Compound & Case & Method & Remark & Result \\
\hline
H-passivated AlN(0001), except at the reaction site & reaction Ga(CH3)3(g) + NH2* → NH(Ga(CH3)2)* + CH4(g) (exchange with a surface group; the two bonds swap partners) at a surface Al atom, H-covered to 0.75 monolayer, next to an H-covered Al, 1.00 nm² periodic surface cell & HSE06-D3(BJ)//r²SCAN+rVV10 & not checked against measurements; the surface rearranged as it relaxed & adsorption energy before reaction (negative if bound) -0.66 eV; reaction energy (from the separated reactants to the separated products) -1.41 eV; reaction energy (from the separated reactants to the adsorbed products, before desorption) -2.01 eV; desorption energy of the gaseous product 0.59 eV \\
amorphous SiO$_{2}$ surface with a coverage of 4.1 OH/nm² & etch step (*O)SiF3 + CH2F2(g) → *OCH2F + SiF4(g) (CH2F2 breaking the last Si-O back bond; once the site has reacted with 2 HF), initial d(Si-F) = 1.56, 1.57, 1.57 Å and d(Si-O) = 1.60 Å at the reacting Si, 1.60 Å bond broken, cell area 1.45 nm² & HSE06-D3(BJ)//r²SCAN+rVV10 & not checked against measurements; one patch of a glass that a learned potential made; one site of one small amorphous model; the surface is metastable, as it has a lower form & adsorption energy before reaction (negative if bound) -0.28 eV; reaction energy (from the separated reactants to the separated products) 0.17 eV; reaction energy (from the separated reactants to the separated products, at the best site found) -0.05 eV; reaction energy (from the separated reactants to the adsorbed products, before desorption) -0.15 eV \\
Ge(100)-(2×1), with one H on each dimer atom & reaction Ge-H* + Sn(NMe2)4 → Ge-Sn(NMe2)3* + HNMe2 (ligand exchange on a hydrogen-ended surface), 1.28 nm² cell & HSE06-D3(BJ)//r²SCAN+rVV10 with a ωB97M-V cluster correction & not checked against measurements & adsorption energy before reaction (negative if bound) -0.84 eV; reaction energy (from the separated reactants to the separated products) -1.47 eV; reaction energy (from the separated reactants to the adsorbed products, before desorption) -1.77 eV; desorption energy of the gaseous product 0.30 eV \\
otherwise H-covered (11$\bar{2}$0) surface of 4H-SiC & reaction SiCl4(g) → SiCl3* + Cl* (dissociative adsorption; SiCl3 goes to the C atom and Cl to the Si atom) at two bonded surface atoms (bare Si and bare C), 1.07 nm² simulation cell & ωB97M-V//r²SCAN+rVV10 & not checked against measurements & adsorption energy before reaction (negative if bound) -0.59 eV; reaction energy (from the separated reactants to the product) -1.77 eV \\